When tetragonal Ag$_2$CuAsTe$_4$ (I$\bar{4}$2m) is calculated with the bands' velocities (r2SCAN, with PBEsol's spin-orbit correction), the plasma energy in r2SCAN is 1.79 eV.

When cubic K$_3$AsSe$_3$ (P2$_1$3) is calculated with r2SCAN+rVV10, the lattice thermal conductivity in its best direction at 300 K by the Boltzmann equation in r2SCAN is 0.35 W/(m K).

We ran r2SCAN+rVV10 on orthorhombic SrPtIn (Pnma) and found that its volume is 24.1 Å³/atom.

When monoclinic copper metaphosphate (C2/c) is calculated with r²SCAN, the volume is 11.3 Å³/atom.